According to DFT-r2SCAN, a substrate-free layer, 1.05 nm thick, parallel to the (100) plane of OsAl (space group Pm-3m, cubic) (7 atomic planes thick, aluminum outermost on each side) has a relaxed interlayer spacing (layers 1 and 2 from the top) of 1.261 Å, a relaxed interlayer spacing (layers 2 and 3 from the top) of 1.559 Å and a relaxed interlayer spacing (layers 3 and 4 from the top) of 1.489 Å.

According to DFT-r2SCAN, a substrate-free layer, 0.73 nm thick, parallel to the (001) plane of HfSi2 (space group Cmcm, orthorhombic) (number of atomic layers N = 4) has a relaxed interlayer spacing (layers 1 and 2 from the top) of 1.761 Å, a relaxed interlayer spacing (layers 2 and 3 from the top) of 1.899 Å and a relaxed interlayer spacing (layers 3 and 4 from the top) of 1.761 Å.